DFT results

complex of one oxygen vacancy and 2 hydrogen atoms near the interface of HfSiO₄ on Si(001), depth 0.4 Å into a-HfSiO₄ above interface 1, the upper Si(001) face | r2SCAN meta-GGA (remark: one site in one model; its depth differs with its charge; not checked against measurements) | binding energy (positive if bound) relative to 2 separate atoms of interstitial H 7.6 Å into the amorphous HfSiO4 (Fermi level at the VBM of Si) 1.30 eV